## SrCuF4 (strontium copper fluoride) [Pnma], (001) facet
r2SCAN+rVV10 results
VBM depth below vacuum (semi-local functional): 6.17 eV
electron affinity at the semilocal level: 4.99 eV

## Tc3Co [Pmm2]
r2SCAN meta-GGA results
atomic volume: 13.3 Å^3/atom

## Ti4Au2SiC2 (0001) surface [P6_3/mmc]
r2SCAN meta-GGA results
electron work function: 3.80 eV

## tau-MnAl [P4/mmm]
r2SCAN, from the Fermi surface results
mean intraband plasma frequency: 4.15 eV

## Cd5Al4S11 [C2]
r2SCAN+rVV10 results
ρ: 3.69 g/cm^3
ΔE vs. competing phases: 21 meV/atom
E_coh per atom: 3.80 eV atom⁻¹

## B17PN18 [P3m1]
HSE06+D3 results
formation energy per atom: -1.25 eV atom⁻¹

## intermetallic Ta3Re2 (001) surface [I4/mmm]
r2SCAN meta-GGA results
electron work function: 4.26 eV

## CaSiN2 [P2_12_12_1]
r2SCAN meta-GGA results
ρ: 3.24 g/cm^3
ΔE vs. competing phases: -68 meV/atom
E_coh per atom: 5.53 eV atom⁻¹